First-principles data

When Te-substituted Pca2₁ ZrO2, 6.25% of cation sites (no applied stress, Zr30Te2O64 quasirandom supercell (one configuration), homogeneous reversal via polar-spacer layer interchange) is calculated with LDA (remark: not checked against measurements), the energy of the polarization-reversed state with respect to the starting state, for a fixed dopant arrangement is 0.0 meV per formula unit and the ferroelectric polarization P_s along c, half of the total reversal 2P_s is 52.2 μC/cm².

We ran optB86b-vdW on a monolayer of GaSe atop a polar Ga2Se3 monolayer isostructural with α-In2Se3 (1×1 polar layer strained to the 1×1 GaSe lattice, with its polarization and tetrahedrally coordinated side toward the overlayer) (remark: not checked against measurements) and found that its VBM relative to the vacuum level above is -4.968 eV and its CBM energy referenced to the top-surface vacuum level is -4.190 eV.

We ran RPBE on r2SCAN+rVV10 geometries on (001)-oriented polar orthorhombic Hf0.5Zr0.5O2 (space group Pca2_1) between short-circuited (110)-oriented tungsten electrodes (8 cation planes thick, ordered alloy, bcc W strained to fit the film, abrupt single-domain model, polarization counted from cubic fluorite, with Y in place of all the outermost cations and 1/2 O removed for each outermost cation at its top interface) (remark: not checked against measurements; such voltages were far off in lab checks, mostly with the wrong sign) and found that its built-in voltage (Φ_Bn,top − Φ_Bn,bottom)/q at D = 0 is 0.15 V.

We ran transition-state theory on RPBE with rev-vdW-DF2's prefactor on Cu/W2N(001) (single adatom, clean surface, tetragonal β-Mo2N structure type) (remark: the same calculation in r2SCAN+rVV10 missed its lab check on barriers; the surface is metastable, as it has a lower form) and found that its Γ_hop per path in the easiest direction at 25 °C is 0.033 s⁻¹, its Γ_hop per path in the easiest direction at 100 °C is 27 s⁻¹, its Γ_hop per path in the easiest direction at 250 °C is 59000 s⁻¹ and its Γ_hop per path in the easiest direction at 400 °C is 4.1e+06 s⁻¹.

When gaseous Zr(NH2)3(NMe2) (name: triamido(dimethylamido)zirconium) is calculated with binary-encounter-Bethe (BEB) theory on Hartree-Fock orbitals with an ωB97M-V threshold (remark: not checked against measurements; Hartree-Fock's electronic state may differ from DFT's), the maximum total electron-impact ionization cross section is 20.0 Å² and the electron energy at which the ionization cross section peaks is 77 eV.

When the gas-phase abstraction reaction of Al(C2H5)3 with CH3 to give Al(C2H4)(C2H5)2 and CH4 is calculated with PW6B95-D3(BJ)//ωB97X-D3(BJ), the enthalpy of reaction at 298 K is -91.1 kJ/mol.

When SiH3OC(CH3)(CHC(CH3)(O)) adsorbate on the Si-terminated (111) surface of CoSi2 is calculated with r2SCAN+rVV10//rev-vdW-DF2 (remark: the same calculation in rev-vdW-DF2 missed its lab check on binding energies; a lower, chelated state may have been missed), the adsorption Gibbs free energy ΔG_ads(T, p) at T = 200 °C and p = 10 Pa, harmonic approximation is 0.04 eV, the adsorption Gibbs free energy ΔG_ads(T, p) at T = 300 °C and p = 10 Pa, harmonic approximation is 0.33 eV and the adsorption Gibbs free energy ΔG_ads(T, p) at T = 400 °C and p = 10 Pa, harmonic approximation is 0.63 eV.

We ran r²SCAN on the (201)[010] symmetric tilt grain boundary in θ-CuAl2 and found that its maximum interstitial hole radius (hole center to nearest nucleus) is 2.10 Å.

We ran r2SCAN+rVV10//rev-vdW-DF2 on the decomposition of adsorbed HCO to adsorbed CO and adsorbed H on the nitrogen-terminated (10-11) face of ε-TaN (remark: not checked against measurements) and found that its Δ_rE for separately adsorbed species is 0.55 eV.

When a Zn atom (bonded to 4 O; 3.82 Å from the defect) at interstitial H (charge -1; as a hydroxyl; nearest metals Zn at 2.4 Å, Ga at 2.4 Å, Zn at 2.7 Å, In at 3.1 Å and In at 3.3 Å) in a-InGaZnO4 is calculated with r²SCAN (remark: such values missed their lab check; a learned potential made the glass; metals trap two of the electrons, and in HSE06 such forms are almost never as stable as charge +1; includes a lasting rearrangement of the glass), the ⁶⁷Zn NQCC (C_Q) is 19.4 MHz and the quadrupole asymmetry parameter η is 0.32.

When YNi4P2 in P42/mnm, No. 136 (crystal structure from r2SCAN) is calculated with r2SCAN + Boltzmann transport with a constant mean free path (remark: not checked against measurements), the [ρ(B) − ρ(0)]/ρ(0) (orbital, B ⊥ J, mean of three axes, Bλ = 100 T nm) is 3.4 %, the [ρ(B) − ρ(0)]/ρ(0) (orbital, B ⊥ J, mean of three axes, Bλ = 1000 T nm) is 65 %, the three-axis-averaged longitudinal orbital magnetoresistance at Bλ = 100 T·nm is 1.5 % and the three-axis-averaged longitudinal orbital magnetoresistance at Bλ = 1000 T·nm is 24 %.

When SiClCH2CHCH2* → CH2CHCH2* + SiCl* on Si-terminated RhSi(011) (MnP-type, b < a < c) is calculated with optB88-vdW//rev-vdW-DF2 (remark: not checked against measurements), the Δ_rE for separately adsorbed species is 0.20 eV.

When an O atom (bonded to 3 Al at 1.73 to 1.95 Å; 4.5 Å into the amorphous Al2O3 from the interface) in a stack of orthorhombic Hf0.5Zr0.5O2(100) on amorphous Al2O3 is calculated with HSE06 ΔSCF (remark: atoms' shifts narrowly missed their lab check; one small model of the interface; the alloy is an ordered stand-in; includes this model's interface dipole), the O 1s binding energy minus its mean value inside the orthorhombic Hf0.5Zr0.5O2 is 0.75 eV.

We ran PBE0-D3(BJ)//ωB97X-D3(BJ) on the gas-phase ion-pair formation e⁻ + WOCl4(PMe3) → WCl4(PMe3)⁺ + O⁻ + e⁻ (remark: not checked against measurements) and found that its thermochemical threshold E_th(0 K) is 11.28 eV.

When AuTl2 in I4/mcm, No. 140 (crystal structure from r2SCAN) is calculated with r2SCAN + Boltzmann transport with a constant mean free path (remark: this method missed its lab check; the bands' parts of the mean Hall coefficient nearly cancel, so unequal scattering could change even its sign), the Hall carrier concentration n_H at 295 K (from the magnitude of the mean R_H) is 2.41 ×10²² cm⁻³ and the μ_H(295 K) per nm of mean free path is 1.51 cm²/(V s).

When the dipolar dissociation (DD) channel e⁻ + InF2Cl → F⁻ + [InFCl]⁺ + e⁻ (gas phase) is calculated with PBE0-D3(BJ)//ωB97X-D3(BJ) (remark: not checked against measurements), the thermochemical threshold E_th(0 K) is 9.57 eV.